Computed values

| formula | space group | case | method | remark | result |
|---|---|---|---|---|---|
| Na2SO4 | Cmcm | electrons | HSE06+SOC | - | Seebeck coefficient at 900 K (doping 1e+18 per cm³) -553 μV/K; Seebeck coefficient at 900 K (doping 1e+19 per cm³) -356 μV/K; Seebeck coefficient at 900 K (doping 1e+20 per cm³) -171 μV/K |
| cubic double perovskite MgSr2TeO6 | - | holes | r2SCAN+SOC | - | Seebeck coefficient at 900 K (doping 1e+18 per cm³) 839 μV/K; Seebeck coefficient at 900 K (doping 1e+19 per cm³) 640 μV/K; Seebeck coefficient at 900 K (doping 1e+20 per cm³) 442 μV/K; Seebeck coefficient at 900 K (doping 1e+21 per cm³) 244 μV/K |
| Ag2CdSiTe4 | I-42m | electrons | r2SCAN+SOC | The undoped crystal's own electrons and holes change the coefficient by 10 μV/K or more up to 10¹⁸ per cm³ at 900 K, and the second set's often at heavier doping and lower temperature too. Those values hang on the gap, and on giving electrons and holes the same relaxation time. r2SCAN usually makes a gap too narrow. HSE06 gives these bands a gap of 0.90 eV | Seebeck coefficient at 900 K (doping 1e+18 per cm³) -299 μV/K; Seebeck coefficient at 900 K (doping 1e+19 per cm³) -265 μV/K; Seebeck coefficient at 900 K (doping 1e+20 per cm³) -157 μV/K |
| monoclinic PtBa6S5 | C2/m | holes | r2SCAN+SOC | The holes are so heavy that they may hop rather than move in bands, which the calculation assumes | Seebeck coefficient at 900 K (doping 1e+18 per cm³) 823 μV/K; Seebeck coefficient at 900 K (doping 1e+19 per cm³) 625 μV/K; Seebeck coefficient at 900 K (doping 1e+20 per cm³) 426 μV/K; Seebeck coefficient at 900 K (doping 1e+21 per cm³) 227 μV/K |
| hilgardite-1A (Ca2B5O9Cl·H2O) | P1 | holes | r2SCAN+SOC | - | Seebeck coefficient at 900 K (doping 1e+18 per cm³) 795 μV/K; Seebeck coefficient at 900 K (doping 1e+19 per cm³) 596 μV/K; Seebeck coefficient at 900 K (doping 1e+20 per cm³) 398 μV/K; Seebeck coefficient at 900 K (doping 1e+21 per cm³) 195 μV/K |
| orthorhombic silicon(IV) selenide | Ibam | electrons | HSE06+SOC | - | Seebeck coefficient at 900 K (doping 1e+18 per cm³) -603 μV/K; Seebeck coefficient at 900 K (doping 1e+19 per cm³) -406 μV/K; Seebeck coefficient at 900 K (doping 1e+20 per cm³) -217 μV/K; Seebeck coefficient at 900 K (doping 1e+21 per cm³) -89 μV/K |
| BaCa2Ti2H14 | I4/mmm | electrons | r2SCAN+SOC | - | Seebeck coefficient at 900 K (doping 1e+18 per cm³) -654 μV/K; Seebeck coefficient at 900 K (doping 1e+19 per cm³) -456 μV/K; Seebeck coefficient at 900 K (doping 1e+20 per cm³) -262 μV/K; Seebeck coefficient at 900 K (doping 1e+21 per cm³) -95 μV/K |
| BaYAgSe3 | Cmcm | electrons | r2SCAN+SOC | - | Seebeck coefficient at 900 K (doping 1e+18 per cm³) -606 μV/K; Seebeck coefficient at 900 K (doping 1e+19 per cm³) -409 μV/K; Seebeck coefficient at 900 K (doping 1e+20 per cm³) -219 μV/K; Seebeck coefficient at 900 K (doping 1e+21 per cm³) -73 μV/K |
| orthorhombic SnHfO4 | Cmmm | electrons | r2SCAN+SOC | - | Seebeck coefficient at 900 K (doping 1e+18 per cm³) -510 μV/K; Seebeck coefficient at 900 K (doping 1e+19 per cm³) -314 μV/K; Seebeck coefficient at 900 K (doping 1e+20 per cm³) -138 μV/K |
| monoclinic TaGaBaO5 | C2/c | holes | r2SCAN+SOC | - | Seebeck coefficient at 900 K (doping 1e+18 per cm³) 832 μV/K; Seebeck coefficient at 900 K (doping 1e+19 per cm³) 634 μV/K; Seebeck coefficient at 900 K (doping 1e+20 per cm³) 436 μV/K; Seebeck coefficient at 900 K (doping 1e+21 per cm³) 241 μV/K |
| tetragonal Al2AsP | I-42d | electrons | r2SCAN+SOC | - | Seebeck coefficient at 900 K (doping 1e+18 per cm³) -605 μV/K; Seebeck coefficient at 900 K (doping 1e+19 per cm³) -408 μV/K; Seebeck coefficient at 900 K (doping 1e+20 per cm³) -218 μV/K; Seebeck coefficient at 900 K (doping 1e+21 per cm³) -76 μV/K |
| BaLaCuTeS2 | Cmcm | electrons | HSE06+SOC | - | Seebeck coefficient at 900 K (doping 1e+18 per cm³) -592 μV/K; Seebeck coefficient at 900 K (doping 1e+19 per cm³) -394 μV/K; Seebeck coefficient at 900 K (doping 1e+20 per cm³) -204 μV/K; Seebeck coefficient at 900 K (doping 1e+21 per cm³) -64 μV/K |
| C6H12MgO14P2 | P-1 | electrons | HSE06+SOC | - | Seebeck coefficient at 900 K (doping 1e+18 per cm³) -739 μV/K; Seebeck coefficient at 900 K (doping 1e+19 per cm³) -541 μV/K; Seebeck coefficient at 900 K (doping 1e+20 per cm³) -342 μV/K; Seebeck coefficient at 900 K (doping 1e+21 per cm³) -136 μV/K |
| tetragonal U2Na2SiO8F2 | I41/amd | holes | HSE06+SOC | - | Seebeck coefficient at 900 K (doping 1e+18 per cm³) 718 μV/K; Seebeck coefficient at 900 K (doping 1e+19 per cm³) 520 μV/K; Seebeck coefficient at 900 K (doping 1e+20 per cm³) 323 μV/K; Seebeck coefficient at 900 K (doping 1e+21 per cm³) 128 μV/K |
| hexagonal GaTi3C2 | P63/mmc | holes | HSE06+SOC | - | Seebeck coefficient at 900 K (doping 1e+18 per cm³) 19 μV/K; Seebeck coefficient at 900 K (doping 1e+19 per cm³) 19 μV/K; Seebeck coefficient at 900 K (doping 1e+20 per cm³) 19 μV/K; Seebeck coefficient at 900 K (doping 1e+21 per cm³) 19 μV/K |
| cubic VTl3Se4 | I-43m | holes | HSE06+SOC | - | Seebeck coefficient at 900 K (doping 1e+18 per cm³) 815 μV/K; Seebeck coefficient at 900 K (doping 1e+19 per cm³) 617 μV/K; Seebeck coefficient at 900 K (doping 1e+20 per cm³) 418 μV/K; Seebeck coefficient at 900 K (doping 1e+21 per cm³) 221 μV/K |
| orthorhombic silver tetrathioarsenate (Ag3AsS4) | Pmn21 | holes | HSE06+SOC | - | Seebeck coefficient at 900 K (doping 1e+18 per cm³) 738 μV/K; Seebeck coefficient at 900 K (doping 1e+19 per cm³) 540 μV/K; Seebeck coefficient at 900 K (doping 1e+20 per cm³) 345 μV/K; Seebeck coefficient at 900 K (doping 1e+21 per cm³) 164 μV/K |
| monoclinic barium dioxide (BaO2) | C2/c | electrons | r2SCAN+SOC | - | Seebeck coefficient at 900 K (doping 1e+18 per cm³) -694 μV/K; Seebeck coefficient at 900 K (doping 1e+19 per cm³) -496 μV/K; Seebeck coefficient at 900 K (doping 1e+20 per cm³) -302 μV/K; Seebeck coefficient at 900 K (doping 1e+21 per cm³) -136 μV/K |
| cubic Zn4OS3 | P-43m | electrons | r2SCAN+SOC | - | Seebeck coefficient at 900 K (doping 1e+18 per cm³) -439 μV/K; Seebeck coefficient at 900 K (doping 1e+19 per cm³) -247 μV/K; Seebeck coefficient at 900 K (doping 1e+20 per cm³) -101 μV/K |
| monoclinic Rb2H3PO8Se | Pc | electrons | r2SCAN+SOC | - | Seebeck coefficient at 900 K (doping 1e+18 per cm³) -587 μV/K; Seebeck coefficient at 900 K (doping 1e+19 per cm³) -389 μV/K; Seebeck coefficient at 900 K (doping 1e+20 per cm³) -200 μV/K; Seebeck coefficient at 900 K (doping 1e+21 per cm³) -50 μV/K |
| chalcopyrite magnesium silicon diphosphide | - | holes | r2SCAN+SOC | - | Seebeck coefficient at 900 K (doping 1e+18 per cm³) 752 μV/K; Seebeck coefficient at 900 K (doping 1e+19 per cm³) 555 μV/K; Seebeck coefficient at 900 K (doping 1e+20 per cm³) 361 μV/K; Seebeck coefficient at 900 K (doping 1e+21 per cm³) 183 μV/K |
| trigonal Rb3ErP2O8 | P-3m1 | holes | HSE | The holes are so heavy that they may hop rather than move in bands, which the calculation assumes | Seebeck coefficient at 900 K (doping 1e+18 per cm³) 862 μV/K; Seebeck coefficient at 900 K (doping 1e+19 per cm³) 663 μV/K; Seebeck coefficient at 900 K (doping 1e+20 per cm³) 465 μV/K; Seebeck coefficient at 900 K (doping 1e+21 per cm³) 265 μV/K |
| perovskite barium zirconium trisulfide | - | holes | r2SCAN+SOC | The undoped crystal's own electrons and holes change the coefficient by 10 μV/K or more up to 10¹⁸ per cm³ at 900 K, and the second set's often at heavier doping and lower temperature too. Those values hang on the gap, and on giving electrons and holes the same relaxation time. r2SCAN usually makes a gap too narrow. HSE06 gives these bands a gap of 1.75 eV | Seebeck coefficient at 900 K (doping 1e+18 per cm³) 745 μV/K; Seebeck coefficient at 900 K (doping 1e+19 per cm³) 612 μV/K; Seebeck coefficient at 900 K (doping 1e+20 per cm³) 415 μV/K; Seebeck coefficient at 900 K (doping 1e+21 per cm³) 221 μV/K |
| rhombohedral Pt3Li4Si | R32 | holes | r2SCAN+SOC | The undoped crystal's own electrons and holes change the coefficient by 10 μV/K or more up to 10²¹ per cm³ at 300 K, up to 10²¹ at 600 K and up to 10²¹ at 900 K, and the second set's often at heavier doping and lower temperature too. Those values hang on the overlap, and on giving electrons and holes the same relaxation time. HSE06 gives these bands no gap | Seebeck coefficient at 900 K (doping 1e+18 per cm³) 2 μV/K; Seebeck coefficient at 900 K (doping 1e+19 per cm³) 2 μV/K; Seebeck coefficient at 900 K (doping 1e+20 per cm³) 3 μV/K; Seebeck coefficient at 900 K (doping 1e+21 per cm³) 3 μV/K |
| In4SnS8 | R3m | holes | HSE06+SOC | - | Seebeck coefficient at 900 K (doping 1e+18 per cm³) 749 μV/K; Seebeck coefficient at 900 K (doping 1e+19 per cm³) 640 μV/K; Seebeck coefficient at 900 K (doping 1e+20 per cm³) 443 μV/K; Seebeck coefficient at 900 K (doping 1e+21 per cm³) 247 μV/K |
| zinc-blende gallium mononitride | - | holes | r2SCAN+SOC | - | Seebeck coefficient at 900 K (doping 1e+18 per cm³) 771 μV/K; Seebeck coefficient at 900 K (doping 1e+19 per cm³) 573 μV/K; Seebeck coefficient at 900 K (doping 1e+20 per cm³) 376 μV/K; Seebeck coefficient at 900 K (doping 1e+21 per cm³) 188 μV/K |
| tetragonal MgBa2Ge2O7 | P-421m | electrons | HSE06+SOC | - | Seebeck coefficient at 900 K (doping 1e+18 per cm³) -524 μV/K; Seebeck coefficient at 900 K (doping 1e+19 per cm³) -327 μV/K; Seebeck coefficient at 900 K (doping 1e+20 per cm³) -148 μV/K |
| 2H-tungsten(IV) sulfide | P63/mmc | electrons | HSE06+SOC | - | Seebeck coefficient at 900 K (doping 1e+18 per cm³) -743 μV/K; Seebeck coefficient at 900 K (doping 1e+19 per cm³) -545 μV/K; Seebeck coefficient at 900 K (doping 1e+20 per cm³) -348 μV/K; Seebeck coefficient at 900 K (doping 1e+21 per cm³) -162 μV/K |
| As2SeS2 | R-3m | electrons | r2SCAN+SOC | The undoped crystal's own electrons and holes change the coefficient by 10 μV/K or more up to 10¹⁹ per cm³ at 900 K, and the second set's often at heavier doping and lower temperature too. Those values hang on the gap, and on giving electrons and holes the same relaxation time. r2SCAN usually makes a gap too narrow. HSE06 gives these bands a gap of 1.16 eV | Seebeck coefficient at 900 K (doping 1e+18 per cm³) -291 μV/K; Seebeck coefficient at 900 K (doping 1e+19 per cm³) -456 μV/K; Seebeck coefficient at 900 K (doping 1e+20 per cm³) -286 μV/K; Seebeck coefficient at 900 K (doping 1e+21 per cm³) -157 μV/K |
| monoclinic Al2GaCu3Se6 | C2 | electrons | HSE06+SOC | - | Seebeck coefficient at 900 K (doping 1e+18 per cm³) -405 μV/K; Seebeck coefficient at 900 K (doping 1e+19 per cm³) -216 μV/K; Seebeck coefficient at 900 K (doping 1e+20 per cm³) -79 μV/K |
| orthorhombic Nb2Ba5O10 | Cmc21 | holes | r2SCAN+SOC | The holes are so heavy that they may hop rather than move in bands, which the calculation assumes | Seebeck coefficient at 900 K (doping 1e+18 per cm³) 872 μV/K; Seebeck coefficient at 900 K (doping 1e+19 per cm³) 674 μV/K; Seebeck coefficient at 900 K (doping 1e+20 per cm³) 476 μV/K; Seebeck coefficient at 900 K (doping 1e+21 per cm³) 279 μV/K |
| orthorhombic AlBiSr2S5 | Cmc21 | electrons | r2SCAN+SOC | - | Seebeck coefficient at 900 K (doping 1e+18 per cm³) -674 μV/K; Seebeck coefficient at 900 K (doping 1e+19 per cm³) -476 μV/K; Seebeck coefficient at 900 K (doping 1e+20 per cm³) -278 μV/K; Seebeck coefficient at 900 K (doping 1e+21 per cm³) -84 μV/K |